DFT results

Crystal, Space group, System, Method, Remark, Result
WCu5, Cmmm, -, r2SCAN, -, lowest optical phonon frequency at Γ (imaginary shown as negative) 121.6 cm⁻¹
RbBiIn2Cl6, R3, -, SevenNet-l3i5 (machine-learned potential), without LO-TO splitting, highest optical phonon frequency at Γ 230 cm⁻¹
MgHfAuZn, F-43m, -, r2SCAN, without LO-TO splitting, highest optical phonon frequency at Γ 250 cm⁻¹
SiSSe, Ima2, "(010) biaxial strain, ε = +1%", HSE06+D3, -, volume 28.7 Å³/atom
TaPtCoAl, P4mm, -, MS-B86bl, -, density of electronic states g(E) within roughly 0.2 eV on either side of the Fermi level 0.480 states/eV per atom; avg. Fermi velocity v_F 3.752 10⁵ m/s
KRb3Cl4F4, Amm2, "+1.8% shear, axes [001] and [100]", PBEsol, without LO-TO splitting, highest optical phonon frequency at Γ 427 cm⁻¹
EuOH, R-3m, "(0001) biaxial strain, ε = -4.5%", PBEsol+U, -, total magnetic moment per atom 2.00 μB/atom
RbAu3Se2, P-3m1, -, r2SCAN, -, lowest optical phonon frequency at Γ (imaginary shown as negative) 34.96 cm⁻¹
ZnFeP2O7, P1, -, HISS, -, highest spin magnetic moment among all atomic sites 3.538 Bohr magnetons
BaBiO2Br, I4mm, on the lattice of BaBiO2I, GW (G0W0@r²SCAN), -, calculated minimum direct band gap 3.453 eV
VCrRu2, P4/mmm, -, PBEsol, doubtful: the cell and its end members may not have kept one structure, mixing energy relative to VRu and CrRu in the Pm-3m structure -25.76 meV per atom
MgZn2Te3, P-4m2, -, evGW0@PBEsol, -, calculated E_gap 2.64 eV